Relaxed structures from a DFT study of Sn on Si's site at the Si core of the basal 90° Shockley partial in SiC (P63mc)

They can include metastable forms and reference structures, such as a clean host or a free molecule. Learned potentials proposed many of the starting structures, and made any amorphous part.

The defect in the dipole's cell (C448Si447Sn, charge -2), relaxed in r2SCAN:
896
Lattice="19.5304 -20.1947 -1.4829 17.7455 20.1947 1.5496 0 0 12.3107" pbc="T T T"
C 7.015 -2.982 -0.082
C 28.047 -2.651 -0.124
Si 5.338 -2.255 -0.098
C 19.118 -17.968 -0.009
Si 20.909 -17.345 -0.018
C 15.705 -15.41 0.012
C 20.991 -15.45 0.001
Si 17.471 -14.796 0.01
Si 22.78 -14.826 0.003
C 17.505 -12.903 0.023
C 22.817 -12.921 0.024
Si 15.738 -12.276 0.027
Si 21.043 -12.286 0.025
Si 26.39 -12.31 0.045
C 10.428 -10.417 0.03
C 15.736 -10.395 0.039
C 21.051 -10.391 0.039
C 26.398 -10.394 0.048
Si 13.961 -9.781 0.039
Si 19.271 -9.76 0.041
Si 24.616 -9.746 0.044
C 8.647 -7.955 0.006
Si 10.419 -7.361 0.039
C 31.825 -5.329 0.034
Si 6.937 -4.856 -0.031
Si 28.152 -4.578 0.015
C 33.784 -2.815 0.007
Si 26.166 -2.067 0.042
Si 32.022 -2.146 0.011
C 13.938 -7.901 0.052
C 19.245 -7.864 0.055
C 24.608 -7.835 0.052
C 29.973 -7.82 0.054
Si 15.693 -7.26 0.058
Si 21.017 -7.229 0.055
Si 26.391 -7.175 0.053
C 10.411 -5.51 0.061
C 15.639 -5.376 0.077
C 20.958 -5.341 0.067
C 26.364 -5.269 0.056
Si 12.137 -4.821 0.081
Si 17.387 -4.728 0.076
Si 22.729 -4.69 0.066
C 12.081 -2.935 0.125
C 17.267 -2.836 0.092
C 22.601 -2.801 0.076
Si 15.476 -2.219 0.11
Si 20.782 -2.185 0.081
C 15.244 -0.334 0.135
C 20.548 -0.304 0.088
C 25.78 -0.23 0.111
Si 18.756 0.321 0.096
Si 24.021 0.356 0.09
Si 10.32 -2.409 0.154
Si 13.422 0.278 0.187
C 9.896 -0.575 0.45
C 8.31 -0.56 1.103
Si 7.892 -2.393 1.443
C 2.942 -0.319 1.428
Si 4.765 0.293 1.375
C 4.945 2.184 1.438
Si 6.781 2.769 1.442
Si 18.255 -17.332 1.535
C 23.662 -15.47 1.537
C 18.338 -15.438 1.546
Si 20.115 -14.811 1.544
Si 7.767 -7.355 1.539
C 7.78 -5.498 1.523
C 4.445 -2.877 1.454
Si 2.722 -2.215 1.462
C 34.909 -0.29 1.541
C 29.721 0.016 1.5
Si 36.7 0.333 1.533
Si 31.484 0.429 1.532
C 6.823 4.677 1.496
Si 10.429 10.446 1.544
C 15.803 12.308 1.536
C 21.101 12.28 1.536
Si 17.587 12.931 1.533
Si 22.873 12.883 1.537
Si 12.245 12.974 1.531
C 17.651 14.823 1.516
C 22.911 14.761 1.515
Si 14.111 15.487 1.515
Si 19.441 15.45 1.508
C 19.568 17.347 1.481
Si 17.825 17.996 1.488
Si 14.837 -14.774 1.553
C 14.861 -12.889 1.564
C 20.155 -12.912 1.561
C 25.49 -12.944 1.577
Si 13.091 -12.275 1.566
Si 18.385 -12.282 1.565
Si 23.713 -12.293 1.568
C 13.088 -10.406 1.575
C 18.388 -10.393 1.578
C 23.723 -10.391 1.58
Si 11.312 -9.811 1.571
Si 16.612 -9.765 1.581
Si 21.94 -9.754 1.58
Si 27.291 -9.739 1.59
C 11.3 -7.947 1.579
C 16.584 -7.875 1.595
C 21.922 -7.853 1.592
C 27.294 -7.814 1.592
Si 13.051 -7.301 1.593
Si 18.348 -7.243 1.596
Si 23.701 -7.208 1.593
Si 29.078 -7.149 1.591
C 13.016 -5.426 1.616
C 18.287 -5.356 1.611
C 23.653 -5.314 1.603
C 29.09 -5.204 1.586
Si 9.542 -4.92 1.601
Si 14.748 -4.753 1.621
Si 20.047 -4.713 1.609
Si 30.959 -4.666 1.579
Si 25.436 -4.642 1.602
C 14.645 -2.86 1.648
C 19.92 -2.822 1.62
C 25.333 -2.751 1.613
C 31.19 -2.806 1.565
Si 18.117 -2.201 1.63
Si 23.473 -2.151 1.616
Si 34.693 -2.184 1.555
Sn 29.18 -2.017 1.569
C 17.902 -0.317 1.64
C 23.18 -0.281 1.63
Si 21.401 0.334 1.625
C 10.508 2.085 1.645
C 15.93 2.202 1.634
C 21.239 2.228 1.611
C 31.621 2.312 1.551
C 26.435 2.373 1.598
Si 12.301 2.77 1.64
Si 17.696 2.836 1.618
Si 22.987 2.866 1.604
Si 33.379 2.898 1.551
Si 28.166 3.018 1.56
C 12.235 4.673 1.598
C 17.611 4.726 1.596
C 22.918 4.757 1.589
C 28.179 4.876 1.567
Si 8.628 5.29 1.56
Si 14.02 5.333 1.594
Si 19.379 5.362 1.589
Si 24.668 5.417 1.584
Si 29.948 5.448 1.567
C 8.637 7.221 1.554
C 13.991 7.24 1.573
C 19.338 7.256 1.573
C 24.642 7.295 1.575
C 29.955 7.323 1.575
Si 12.204 7.868 1.567
Si 17.559 7.878 1.571
Si 22.871 7.886 1.572
Si 28.178 7.915 1.575
C 12.206 9.779 1.551
C 17.551 9.769 1.555
C 22.856 9.762 1.56
Si 15.777 10.407 1.552
Si 21.09 10.392 1.554
Si 26.397 10.374 1.567
C 9.558 -3.089 1.664
Si 12.865 -2.261 1.673
Si 16.097 0.308 1.663
Si 26.657 0.494 1.671
C 12.572 -0.378 1.754
Si 10.703 0.185 1.888
Si 7.494 0.206 2.751
C 5.625 -0.36 2.884
Si 6.937 -4.856 3.047
C 7.015 -2.982 2.995
Si 5.338 -2.255 2.98
Si 2.083 0.321 2.978
Si 28.82 0.584 3.031
C 7.688 2.105 2.97
C 2.251 2.213 2.998
Si 4.061 2.827 2.986
Si 5.933 5.335 3.036
Si 22.074 15.42 3.046
C 16.918 17.361 3.034
C 19.117 -17.968 3.07
Si 20.909 -17.345 3.06
C 20.991 -15.45 3.079
C 15.696 -15.422 3.089
Si 17.466 -14.802 3.088
Si 22.78 -14.826 3.081
C 17.503 -12.907 3.101
C 22.817 -12.921 3.103
Si 15.737 -12.277 3.105
Si 21.043 -12.286 3.103
Si 26.39 -12.31 3.122
C 10.428 -10.418 3.107
C 15.736 -10.396 3.117
C 21.051 -10.392 3.117
C 26.398 -10.394 3.126
Si 13.961 -9.782 3.117
Si 19.271 -9.76 3.12
Si 24.616 -9.746 3.122
C 8.647 -7.955 3.084
C 13.938 -7.901 3.13
C 19.245 -7.864 3.133
C 24.608 -7.835 3.131
C 29.973 -7.82 3.131
Si 10.419 -7.361 3.116
Si 15.693 -7.26 3.136
Si 21.017 -7.229 3.133
Si 26.391 -7.176 3.133
C 10.411 -5.51 3.139
C 20.958 -5.341 3.145
C 26.364 -5.27 3.141
C 31.825 -5.328 3.127
Si 22.729 -4.69 3.145
C 33.785 -2.814 3.113
Si 32.023 -2.145 3.109
C 32.285 -0.257 3.078
Si 34.062 0.35 3.084
C 34.224 2.244 3.089
C 23.858 2.254 3.144
C 29.011 2.438 3.105
Si 9.545 2.694 3.137
Si 20.353 2.847 3.148
Si 25.576 2.944 3.135
Si 30.771 2.949 3.094
C 9.528 4.628 3.116
C 14.932 4.71 3.138
C 20.271 4.736 3.13
C 25.546 4.821 3.123
C 30.82 4.827 3.104
Si 11.32 5.299 3.128
Si 16.709 5.352 3.131
Si 22.032 5.374 3.125
Si 27.301 5.459 3.111
C 11.31 7.222 3.107
C 16.67 7.251 3.113
C 21.994 7.264 3.112
C 27.293 7.326 3.113
Si 9.531 7.87 3.093
Si 14.885 7.873 3.11
Si 20.221 7.879 3.11
Si 25.519 7.904 3.112
C 9.537 9.791 3.082
C 14.883 9.771 3.093
C 20.207 9.765 3.095
C 25.51 9.769 3.106
Si 13.106 10.419 3.088
Si 18.439 10.401 3.091
Si 23.738 10.38 3.097
C 13.13 12.327 3.076
C 18.46 12.297 3.074
C 23.739 12.256 3.08
Si 14.922 12.946 3.073
Si 20.236 12.915 3.072
C 14.984 14.84 3.059
C 20.294 14.805 3.052
Si 16.786 15.466 3.053
C 15.639 -5.376 3.155
Si 12.137 -4.821 3.159
Si 17.387 -4.728 3.154
Si 28.152 -4.581 3.156
C 12.081 -2.935 3.203
C 17.267 -2.836 3.17
C 22.602 -2.801 3.155
Si 10.32 -2.409 3.231
Si 15.476 -2.219 3.187
Si 20.782 -2.185 3.159
Si 26.167 -2.068 3.182
C 15.244 -0.334 3.212
C 20.549 -0.304 3.165
C 25.787 -0.228 3.204
Si 18.756 0.321 3.173
Si 24.025 0.356 3.172
C 13.24 2.171 3.19
C 18.595 2.215 3.158
Si 15.015 2.818 3.17
C 28.048 -2.656 3.276
Si 13.422 0.278 3.265
C 9.896 -0.575 3.527
C 8.31 -0.56 4.18
C 4.446 -2.878 4.532
Si 7.892 -2.393 4.521
Si 2.722 -2.215 4.541
C 2.942 -0.319 4.506
Si 4.765 0.292 4.453
C 4.945 2.184 4.516
Si 6.781 2.769 4.519
Si 18.25 -17.334 4.612
C 23.662 -15.471 4.615
C 18.335 -15.44 4.624
Si 14.833 -14.78 4.631
Si 20.113 -14.812 4.622
C 14.859 -12.894 4.641
C 20.154 -12.913 4.639
Si 13.09 -12.277 4.644
Si 18.384 -12.284 4.642
Si 23.713 -12.293 4.646
Si 11.312 -9.811 4.649
Si 7.767 -7.355 4.617
C 7.78 -5.498 4.6
C 31.005 -2.758 4.637
Si 34.696 -2.183 4.641
C 34.909 -0.29 4.623
C 29.662 -0.186 4.573
Si 36.699 0.334 4.613
Si 31.427 0.38 4.608
C 31.597 2.277 4.628
Si 33.364 2.88 4.629
Si 28.162 3.021 4.646
C 6.823 4.677 4.573
C 28.177 4.877 4.65
Si 8.628 5.29 4.637
Si 29.947 5.447 4.646
C 8.637 7.221 4.631
Si 12.204 7.868 4.644
Si 17.559 7.878 4.649
Si 22.87 7.886 4.649
C 12.206 9.779 4.629
C 17.551 9.769 4.633
C 22.856 9.762 4.637
Si 10.429 10.446 4.62
Si 15.777 10.407 4.629
Si 21.09 10.392 4.632
Si 26.397 10.374 4.644
C 15.803 12.308 4.614
C 21.101 12.28 4.614
Si 17.587 12.931 4.611
Si 22.873 12.883 4.614
Si 12.245 12.975 4.616
C 17.652 14.823 4.594
C 22.911 14.761 4.593
Si 14.111 15.487 4.601
Si 19.441 15.45 4.587
C 19.568 17.347 4.559
Si 17.825 17.996 4.569
C 18.025 19.892 4.552
C 25.49 -12.944 4.654
C 13.088 -10.407 4.653
C 18.388 -10.394 4.656
C 23.724 -10.39 4.658
Si 16.612 -9.766 4.658
Si 21.94 -9.754 4.658
Si 27.29 -9.741 4.668
C 11.3 -7.947 4.656
C 16.584 -7.876 4.672
C 21.922 -7.853 4.67
C 27.294 -7.818 4.671
Si 13.051 -7.301 4.67
Si 18.348 -7.243 4.674
Si 23.701 -7.207 4.671
Si 29.08 -7.166 4.673
C 13.015 -5.426 4.693
C 18.287 -5.356 4.689
C 23.651 -5.315 4.682
C 29.094 -5.244 4.673
Si 9.542 -4.921 4.679
Si 14.748 -4.753 4.698
Si 20.046 -4.712 4.687
Si 30.926 -4.655 4.656
Si 25.43 -4.639 4.685
C 9.558 -3.089 4.742
C 14.645 -2.86 4.725
C 19.919 -2.822 4.698
C 25.304 -2.752 4.709
Si 18.117 -2.201 4.708
Si 23.461 -2.151 4.701
Si 29.189 -2.03 4.676
C 17.902 -0.316 4.717
C 23.175 -0.28 4.708
Si 16.097 0.308 4.74
Si 21.397 0.335 4.703
C 10.508 2.085 4.723
C 15.93 2.202 4.712
C 21.238 2.229 4.688
C 26.428 2.385 4.679
Si 12.301 2.77 4.717
Si 17.696 2.836 4.696
Si 22.986 2.867 4.681
C 12.235 4.673 4.676
C 17.61 4.726 4.673
C 22.917 4.757 4.666
Si 14.02 5.333 4.672
Si 19.379 5.362 4.667
Si 24.668 5.417 4.661
C 13.991 7.24 4.651
C 19.338 7.256 4.651
C 24.642 7.295 4.652
C 29.955 7.322 4.653
Si 28.178 7.914 4.653
Si 12.864 -2.261 4.751
C 12.572 -0.378 4.832
Si 26.639 0.514 4.764
Si 10.704 0.185 4.965
Si 7.495 0.206 5.829
C 5.626 -0.361 5.961
C 7.688 2.105 6.048
C 19.114 -17.969 6.147
Si 20.907 -17.346 6.137
Si 6.937 -4.856 6.125
C 7.016 -2.982 6.073
Si 5.339 -2.255 6.058
Si 2.083 0.321 6.056
Si 28.797 0.534 6.1
C 2.251 2.213 6.076
Si 4.061 2.827 6.064
Si 5.933 5.335 6.114
Si 20.236 12.915 6.149
C 14.986 14.837 6.14
C 20.294 14.805 6.129
Si 22.074 15.419 6.123
Si 16.786 15.465 6.132
C 16.92 17.361 6.117
C 20.99 -15.451 6.157
C 15.695 -15.424 6.167
Si 17.464 -14.803 6.166
Si 22.779 -14.826 6.158
C 17.502 -12.908 6.179
C 22.817 -12.921 6.18
Si 15.736 -12.279 6.182
Si 21.042 -12.286 6.18
Si 26.39 -12.31 6.2
C 10.429 -10.417 6.185
C 15.736 -10.397 6.194
C 21.051 -10.392 6.194
C 26.399 -10.395 6.204
Si 13.961 -9.782 6.194
Si 19.27 -9.76 6.197
Si 24.619 -9.743 6.2
C 8.647 -7.955 6.162
C 13.938 -7.901 6.208
C 19.245 -7.865 6.21
C 24.613 -7.829 6.208
C 29.975 -7.827 6.211
Si 10.419 -7.361 6.194
Si 15.693 -7.26 6.214
Si 21.017 -7.229 6.211
Si 26.398 -7.168 6.21
C 10.411 -5.51 6.216
C 15.638 -5.376 6.233
C 20.957 -5.341 6.223
C 26.379 -5.252 6.216
C 31.818 -5.317 6.198
Si 12.137 -4.821 6.236
Si 17.386 -4.728 6.231
Si 22.727 -4.689 6.223
Si 28.179 -4.557 6.208
C 17.266 -2.836 6.247
C 22.593 -2.801 6.236
C 33.75 -2.812 6.176
C 28.168 -2.589 6.216
Si 20.777 -2.185 6.238
Si 26.195 -2.054 6.235
Si 31.973 -2.143 6.176
C 20.546 -0.304 6.242
C 32.265 -0.262 6.152
Si 34.048 0.347 6.159
Si 24.017 0.359 6.25
C 18.594 2.215 6.236
C 34.217 2.241 6.166
C 23.854 2.256 6.222
C 29.009 2.401 6.171
Si 9.545 2.694 6.215
Si 15.015 2.818 6.247
Si 20.352 2.848 6.225
Si 25.57 2.95 6.216
Si 30.764 2.934 6.17
C 9.529 4.628 6.194
C 14.932 4.71 6.216
C 20.271 4.737 6.208
C 25.543 4.825 6.202
C 30.816 4.817 6.181
Si 11.32 5.299 6.206
Si 16.709 5.352 6.209
Si 22.032 5.375 6.203
Si 27.299 5.46 6.19
C 11.31 7.221 6.185
C 16.67 7.251 6.19
C 21.994 7.264 6.19
C 27.293 7.326 6.192
Si 9.531 7.87 6.17
Si 14.885 7.873 6.187
Si 20.221 7.879 6.187
Si 25.519 7.904 6.19
C 9.537 9.791 6.16
C 14.883 9.771 6.171
C 20.207 9.765 6.173
C 25.51 9.769 6.183
Si 13.106 10.418 6.167
Si 18.439 10.401 6.169
Si 23.738 10.38 6.174
C 13.131 12.325 6.156
C 18.46 12.297 6.152
C 23.739 12.256 6.158
Si 14.923 12.944 6.152
C 12.081 -2.935 6.281
Si 10.32 -2.409 6.309
Si 15.475 -2.219 6.264
C 15.244 -0.334 6.29
C 25.777 -0.223 6.28
Si 13.422 0.278 6.343
Si 18.754 0.321 6.251
C 13.24 2.171 6.268
C 9.896 -0.575 6.605
C 8.31 -0.56 7.258
Si 4.766 0.292 7.53
C 4.447 -2.878 7.609
Si 7.892 -2.393 7.598
Si 2.724 -2.215 7.618
C 2.944 -0.319 7.583
C 4.945 2.184 7.593
Si 6.781 2.769 7.597
C 19.569 17.347 7.638
Si 17.826 17.995 7.648
C 18.025 19.891 7.63
Si 18.25 -17.334 7.689
C 23.662 -15.471 7.692
C 18.335 -15.441 7.701
Si 14.833 -14.781 7.709
Si 20.113 -14.813 7.699
C 14.859 -12.893 7.719
C 20.154 -12.913 7.716
C 25.49 -12.944 7.732
Si 13.09 -12.277 7.721
Si 18.383 -12.284 7.719
Si 23.714 -12.292 7.723
C 13.088 -10.406 7.73
C 18.388 -10.394 7.733
C 23.725 -10.388 7.735
Si 11.312 -9.811 7.726
Si 16.612 -9.766 7.735
Si 21.941 -9.753 7.736
Si 27.291 -9.741 7.745
C 11.3 -7.947 7.734
C 16.584 -7.876 7.75
C 21.923 -7.851 7.747
C 27.296 -7.816 7.748
Si 7.767 -7.355 7.694
Si 13.051 -7.301 7.748
Si 23.703 -7.204 7.749
Si 29.08 -7.162 7.747
C 7.78 -5.498 7.678
C 29.095 -5.234 7.741
Si 30.927 -4.651 7.735
C 31.009 -2.757 7.722
Si 34.678 -2.184 7.711
Si 29.207 -2.022 7.717
C 34.901 -0.291 7.697
C 29.656 -0.182 7.659
Si 36.695 0.332 7.688
Si 31.421 0.381 7.689
C 31.596 2.276 7.707
Si 33.361 2.879 7.707
Si 28.163 3.004 7.717
C 6.823 4.677 7.651
C 22.916 4.758 7.744
C 28.178 4.867 7.723
Si 8.628 5.29 7.715
Si 14.02 5.332 7.75
Si 19.379 5.362 7.745
Si 24.665 5.419 7.739
Si 29.946 5.442 7.722
C 8.637 7.221 7.709
C 13.991 7.239 7.729
C 19.338 7.256 7.729
C 24.64 7.296 7.73
C 29.954 7.319 7.73
Si 12.204 7.866 7.722
Si 17.559 7.878 7.727
Si 22.87 7.887 7.727
Si 28.178 7.915 7.73
C 12.207 9.777 7.707
C 17.551 9.769 7.711
C 22.856 9.763 7.715
Si 10.43 10.443 7.7
Si 15.778 10.407 7.707
Si 21.09 10.392 7.709
Si 26.397 10.374 7.722
C 15.804 12.307 7.692
C 21.101 12.28 7.692
Si 17.587 12.93 7.689
Si 22.873 12.883 7.692
Si 12.243 12.979 7.691
C 17.652 14.822 7.673
C 22.912 14.761 7.67
Si 14.104 15.488 7.675
Si 19.441 15.45 7.665
Si 18.347 -7.243 7.751
C 13.015 -5.426 7.771
C 18.286 -5.356 7.766
C 23.656 -5.311 7.758
Si 9.542 -4.921 7.757
Si 14.748 -4.753 7.776
Si 20.045 -4.712 7.765
Si 25.438 -4.635 7.758
C 9.559 -3.089 7.819
C 14.645 -2.86 7.803
C 19.914 -2.822 7.776
C 25.328 -2.747 7.768
Si 12.864 -2.261 7.828
Si 18.114 -2.201 7.785
Si 23.468 -2.149 7.771
C 17.9 -0.316 7.795
C 23.172 -0.279 7.785
Si 16.096 0.308 7.818
Si 21.395 0.335 7.78
Si 26.633 0.511 7.835
C 10.508 2.085 7.8
C 15.93 2.202 7.79
C 21.236 2.229 7.766
C 26.425 2.383 7.754
Si 12.301 2.77 7.795
Si 17.696 2.836 7.773
Si 22.984 2.868 7.759
C 12.235 4.673 7.753
C 17.61 4.726 7.751
C 12.572 -0.378 7.91
Si 10.704 0.185 8.043
Si 7.495 0.206 8.906
C 5.626 -0.361 9.039
Si 5.339 -2.255 9.136
Si 2.083 0.321 9.132
C 7.688 2.105 9.126
Si 4.061 2.827 9.141
C 19.117 -17.968 9.223
Si 20.909 -17.345 9.214
C 20.991 -15.45 9.234
C 15.696 -15.422 9.245
Si 17.466 -14.802 9.243
Si 22.78 -14.826 9.235
C 8.647 -7.955 9.239
Si 6.937 -4.856 9.202
C 7.016 -2.982 9.151
C 28.168 -2.588 9.242
C 32.265 -0.262 9.231
Si 34.048 0.347 9.235
Si 28.792 0.534 9.191
C 2.251 2.213 9.152
C 34.217 2.24 9.243
C 29.009 2.401 9.248
Si 30.763 2.933 9.249
Si 5.933 5.335 9.191
Si 9.531 7.869 9.248
C 9.537 9.789 9.238
C 14.883 9.771 9.248
Si 13.106 10.419 9.243
Si 18.44 10.401 9.247
C 13.13 12.328 9.231
C 18.461 12.297 9.23
C 23.739 12.256 9.236
Si 14.922 12.946 9.228
Si 20.237 12.915 9.227
C 14.983 14.839 9.215
C 20.295 14.804 9.207
Si 22.075 15.419 9.201
Si 16.784 15.465 9.208
C 16.909 17.362 9.189
C 17.503 -12.907 9.257
C 22.817 -12.921 9.257
Si 15.737 -12.277 9.259
Si 21.043 -12.286 9.257
Si 26.39 -12.31 9.277
C 10.428 -10.418 9.262
C 15.736 -10.396 9.271
C 21.051 -10.391 9.271
C 26.399 -10.395 9.281
Si 13.961 -9.782 9.272
Si 19.271 -9.76 9.274
Si 24.618 -9.743 9.277
C 13.938 -7.901 9.285
C 19.245 -7.864 9.287
C 24.613 -7.829 9.286
C 29.975 -7.827 9.285
Si 10.419 -7.361 9.272
Si 15.693 -7.26 9.291
Si 21.017 -7.229 9.288
Si 26.398 -7.167 9.287
C 10.411 -5.51 9.294
C 15.638 -5.376 9.31
C 20.957 -5.341 9.3
C 26.379 -5.251 9.292
C 31.818 -5.317 9.275
Si 12.137 -4.821 9.314
Si 17.386 -4.728 9.309
Si 22.727 -4.689 9.298
Si 28.179 -4.556 9.273
C 17.266 -2.836 9.326
C 22.593 -2.801 9.305
C 33.75 -2.812 9.255
Si 15.475 -2.219 9.343
Si 20.777 -2.185 9.312
Si 26.194 -2.054 9.302
Si 31.973 -2.143 9.256
C 20.545 -0.304 9.32
Si 18.754 0.321 9.329
Si 24.015 0.359 9.325
C 13.24 2.171 9.346
C 18.594 2.215 9.314
C 23.854 2.256 9.299
Si 9.545 2.694 9.292
Si 15.015 2.818 9.325
Si 20.352 2.848 9.304
Si 25.57 2.95 9.292
C 9.528 4.627 9.271
C 14.932 4.71 9.293
C 20.271 4.737 9.286
C 25.543 4.825 9.278
C 30.816 4.817 9.259
Si 11.32 5.298 9.284
Si 16.709 5.352 9.287
Si 22.032 5.375 9.281
Si 27.299 5.46 9.262
C 11.31 7.221 9.263
C 16.67 7.251 9.268
C 21.994 7.264 9.268
C 27.292 7.327 9.266
Si 14.885 7.873 9.265
Si 20.221 7.879 9.265
Si 25.519 7.904 9.267
C 20.208 9.765 9.251
C 25.51 9.77 9.261
Si 23.738 10.38 9.252
C 12.081 -2.935 9.358
Si 10.32 -2.409 9.386
C 15.244 -0.334 9.368
C 25.773 -0.223 9.353
Si 13.422 0.278 9.42
C 9.896 -0.575 9.683
C 8.31 -0.56 10.336
Si 4.765 0.292 10.607
C 4.446 -2.878 10.687
Si 7.892 -2.393 10.676
Si 2.722 -2.215 10.694
C 2.942 -0.319 10.66
C 29.662 -0.185 10.743
C 4.945 2.184 10.671
Si 6.781 2.769 10.675
C 6.823 4.677 10.729
C 17.652 14.822 10.748
C 22.912 14.761 10.748
Si 19.441 15.45 10.741
C 19.569 17.347 10.712
Si 17.825 17.995 10.72
C 18.025 19.891 10.704
Si 18.255 -17.332 10.766
C 23.662 -15.47 10.77
C 18.338 -15.438 10.779
Si 14.837 -14.774 10.786
Si 20.115 -14.811 10.776
C 14.861 -12.889 10.797
C 20.155 -12.912 10.793
C 25.49 -12.944 10.809
Si 13.091 -12.275 10.798
Si 18.385 -12.282 10.797
Si 23.714 -12.293 10.801
C 13.088 -10.406 10.808
C 18.388 -10.393 10.81
C 23.724 -10.389 10.812
Si 11.312 -9.811 10.804
Si 16.612 -9.765 10.813
Si 21.94 -9.754 10.813
Si 27.29 -9.741 10.822
C 11.3 -7.947 10.811
C 16.584 -7.875 10.827
C 21.922 -7.853 10.824
C 27.294 -7.818 10.825
Si 7.767 -7.355 10.772
Si 13.051 -7.301 10.826
Si 18.348 -7.243 10.829
Si 23.701 -7.207 10.826
Si 29.08 -7.165 10.82
C 7.78 -5.498 10.756
C 13.015 -5.426 10.849
C 18.287 -5.356 10.844
C 23.651 -5.315 10.834
C 29.094 -5.243 10.81
Si 9.542 -4.921 10.834
Si 20.046 -4.712 10.842
Si 30.926 -4.654 10.814
Si 25.429 -4.639 10.83
C 25.302 -2.752 10.827
C 31.005 -2.758 10.806
Si 23.46 -2.151 10.841
Si 34.695 -2.184 10.781
Si 29.189 -2.027 10.758
C 34.909 -0.29 10.77
Si 36.7 0.333 10.763
Si 31.427 0.379 10.77
C 21.237 2.229 10.844
C 31.598 2.277 10.785
C 26.426 2.386 10.829
Si 22.986 2.868 10.837
Si 33.364 2.88 10.785
Si 28.161 3.021 10.787
C 12.235 4.673 10.831
C 17.61 4.726 10.829
C 22.917 4.757 10.822
C 28.176 4.878 10.795
Si 8.628 5.29 10.793
Si 14.02 5.332 10.827
Si 19.379 5.362 10.823
Si 24.667 5.417 10.817
Si 29.947 5.447 10.798
C 8.637 7.221 10.787
C 13.991 7.239 10.806
C 19.338 7.256 10.807
C 24.642 7.295 10.808
C 29.955 7.322 10.807
Si 12.204 7.866 10.8
Si 17.559 7.878 10.804
Si 22.87 7.886 10.805
Si 28.178 7.914 10.807
C 12.207 9.777 10.784
C 17.551 9.769 10.788
C 22.856 9.762 10.793
Si 10.43 10.443 10.776
Si 15.778 10.407 10.784
Si 21.09 10.392 10.787
Si 26.397 10.374 10.8
C 15.804 12.307 10.769
C 21.101 12.28 10.769
Si 17.587 12.93 10.765
Si 22.873 12.883 10.77
Si 12.243 12.979 10.767
Si 14.104 15.488 10.752
Si 14.748 -4.753 10.854
C 9.558 -3.089 10.897
C 14.645 -2.86 10.881
C 19.919 -2.822 10.854
Si 12.864 -2.261 10.906
Si 18.117 -2.201 10.863
C 17.902 -0.316 10.873
C 23.171 -0.28 10.861
Si 16.097 0.308 10.896
Si 21.396 0.335 10.858
Si 26.641 0.514 10.899
C 10.508 2.085 10.878
C 15.93 2.202 10.867
Si 12.301 2.77 10.873
Si 17.696 2.836 10.851
C 12.572 -0.378 10.987
Si 10.704 0.185 11.121
Si 7.494 0.206 11.984
C 5.625 -0.36 12.117
Si 2.083 0.321 12.21
C 7.688 2.105 12.203
C 2.251 2.213 12.23
Si 4.061 2.827 12.219
C 32.287 -0.258 12.305
Si 34.063 0.35 12.31
Si 28.813 0.582 12.258
C 34.224 2.244 12.32
C 29.011 2.44 12.313
Si 30.77 2.949 12.324
C 9.528 4.628 12.349
C 30.82 4.828 12.335
Si 5.933 5.335 12.269
Si 27.3 5.459 12.341
C 11.31 7.221 12.34
C 16.67 7.251 12.346
C 21.994 7.264 12.346
C 27.293 7.326 12.345
Si 9.531 7.87 12.326
Si 14.885 7.873 12.343
Si 20.221 7.879 12.343
Si 25.519 7.904 12.346
C 9.537 9.791 12.316
C 14.883 9.771 12.326
C 20.208 9.765 12.328
C 25.51 9.769 12.339
Si 13.106 10.417 12.32
Si 18.44 10.401 12.324
Si 23.738 10.38 12.33
C 13.131 12.324 12.306
C 18.46 12.297 12.307
C 23.74 12.256 12.313
Si 14.923 12.944 12.304
Si 20.236 12.915 12.305
C 14.986 14.837 12.289
C 20.294 14.805 12.284
Si 22.074 15.419 12.279
Si 16.786 15.465 12.284
C 16.92 17.361 12.262
C 13.24 2.171 12.423
C 18.595 2.215 12.392
C 23.857 2.254 12.377
Si 9.545 2.694 12.37
Si 15.015 2.818 12.403
Si 20.353 2.847 12.381
Si 25.575 2.945 12.37
C 14.932 4.71 12.371
C 20.271 4.736 12.364
C 25.545 4.822 12.357
Si 11.32 5.299 12.361
Si 16.709 5.352 12.364
Si 22.032 5.374 12.359
C 18.025 19.892 13.783
